According to r2SCAN meta-GGA, Ti3W (space group #225) has a vibrational free energy (50 K) of 28 meV/atom, a vibrational free energy (100 K) of 23 meV/atom, a vibrational free energy (200 K) of 1 meV/atom, a vibrational free energy (298 K) of -31 meV/atom, a vibrational free energy (600 K) of -174 meV/atom and a vibrational free energy (1000 K) of -423 meV/atom.

At the r2SCAN+rVV10 level, La4N2Te2Se (space group C2/m) (at 600 K) shows a median free path (heat carriers) of 7.4 nm, a median speed (heat carriers) of 2.0 km/s and a median lifetime (heat carriers) of 4.4 ps.

According to r2SCAN meta-GGA, BaGa4 (space group #139) has a superconducting gap of 0.052 meV, a London penetration depth of 49 nm, a coherence length of 2400 nm, a Sommerfeld coefficient with phonon enhancement of 4.4 mJ/(K² mol of formula units), a states of both spins at Fermi level of 0.27 per eV per atom and a plasma energy of 4.8 eV.

According to r2SCAN meta-GGA, Ir2Si (space group #62) has a superconducting gap of 0.12 meV, a London penetration depth of 73 nm, a coherence length of 410 nm, a Sommerfeld coefficient with phonon enhancement of 4.5 mJ/(K² mol of formula units), a states of both spins at Fermi level of 0.44 per eV per atom and a plasma energy of 3.3 eV.

According to r2SCAN meta-GGA, ZnBeGe2N4 (space group I-4) (at 600 K) has a lattice thermal conductivity of 20 W/(m K), an isotopically pure lattice thermal conductivity of 22 W/(m K), a lattice thermal conductivity in 100 nm grains of 11 W/(m K), a lattice thermal diffusivity of 5.7 mm²/s, an isochoric heat capacity of 3.58 MJ/(m³ K) and a heat capacity weighted anharmonic linewidth percent of frequency of 0.97.

At the r2SCAN+rVV10 level, Ag2In2TeS3 (space group C2) (at 300 K) shows a cubic forces at classical thermal displacements percent of harmonic of 24, a four phonon percent of heat carrying phonons scattering of 33 and a tunnelling percent of conductivity of 18.

According to r2SCAN meta-GGA, AlCuS4Sn (space group #74) (evaluated at temperature T = 300 K) has a lattice thermal conductivity of 6.3 W/(m K), an isotopically pure lattice thermal conductivity of 6.4 W/(m K), a lattice thermal conductivity in 100 nm grains of 3.1 W/(m K), a lattice thermal diffusivity of 3.2 mm²/s, an isochoric heat capacity of 1.95 MJ/(m³ K) and a heat capacity weighted anharmonic linewidth percent of frequency of 2.4.

At the r2SCAN+rVV10 level, CrSe4Te (space group #10) (evaluated at temperature T = 600 K) shows a median free path (heat carriers) of 23 nm, a median speed (heat carriers) of 2.2 km/s and a median lifetime (heat carriers) of 9.9 ps.

At the r2SCAN meta-GGA level, Cr5Si3 (space group #140) (remark: In frozen waves, with the same functional and other k-points, the mode nearest to the one at 97 cm⁻¹ lies at 126, so that frequency is doubtful) shows a percent change of axes for 1 percent of volume (a) of 0.32 and a percent change of axes for 1 percent of volume (c) of 0.36.

According to HSE06 with spin–orbit coupling, electrons as charge carriers in Ca5Ge3 (space group #140) has a Seebeck coefficient at 600 K (doping 1e+18 per cm³) of -21 μV/K, a Seebeck coefficient at 600 K (doping 1e+19 per cm³) of -22 μV/K, a Seebeck coefficient at 600 K (doping 1e+20 per cm³) of -35 μV/K and a Seebeck coefficient at 600 K (doping 1e+21 per cm³) of -41 μV/K.

According to r2SCAN meta-GGA, O12Tm6U (space group #148) (remark: 4f levels left out) has a theoretical band gap of 2.1 eV.

When Yb (Fm-3m) is measured, the band gap is 0 eV (a metal, no gap). At the r2SCAN meta-GGA level, Yb (space group Fm-3m) shows a theoretical band gap with spin-orbit coupling of 0.00 eV.

At the r2SCAN+rVV10 and r2SCAN level, BaCaMgSb2 (space group Cmc21) (remark: signs depend on the cell's orientation) shows a piezoelectric stress coefficient (e15) of 0.08 C/m², a piezoelectric stress coefficient (e24) of 0.21 C/m², a piezoelectric stress coefficient (e31) of -0.09 C/m², a piezoelectric stress coefficient (e32) of 0.41 C/m² and a piezoelectric stress coefficient (e33) of -0.23 C/m².

At the r2SCAN with spin–orbit coupling level, electrons as charge carriers in GaHf2Pt2Sb (space group #122) (remark: The undoped crystal's own electrons and holes change the coefficient by 10 μV/K or more up to 10¹⁸ per cm³ at 900 K, and the second set's often at heavier doping and lower temperature too. Those values hang on the gap, and on giving electrons and holes the same relaxation time. HSE06 gives these bands a gap of 1.20 eV) shows a Seebeck coefficient at 300 K (doping 1e+18 per cm³) of -534 μV/K, a Seebeck coefficient at 300 K (doping 1e+19 per cm³) of -341 μV/K, a Seebeck coefficient at 300 K (doping 1e+20 per cm³) of -181 μV/K and a Seebeck coefficient at 300 K (doping 1e+21 per cm³) of -56 μV/K.

At the r2SCAN with spin–orbit coupling level, holes in CuNb13O33 (space group #12) (remark: The undoped crystal's own electrons and holes change the coefficient by 10 μV/K or more up to 10¹⁹ per cm³ at 900 K, and the second set's often at heavier doping and lower temperature too. Those values, of which some even have their sign reversed, hang on the gap, and on giving electrons and holes the same relaxation time. r2SCAN usually makes a gap too narrow. HSE06 gives these bands a gap of 1.96 eV; The holes are so heavy that they may hop rather than move in bands, which the calculation assumes) shows a Seebeck coefficient at 900 K (doping 1e+18 per cm³) of -167 μV/K, a Seebeck coefficient at 900 K (doping 1e+19 per cm³) of 451 μV/K, a Seebeck coefficient at 900 K (doping 1e+20 per cm³) of 287 μV/K and a Seebeck coefficient at 900 K (doping 1e+21 per cm³) of 84 μV/K.

According to r2SCAN meta-GGA, CsMoN3O11 (space group #5) has a powder d of 1.08 pm/V, a largest d with pump and harmonic polarised alike of 1.65 pm/V and a Miller ratio of 0.323 pm/V.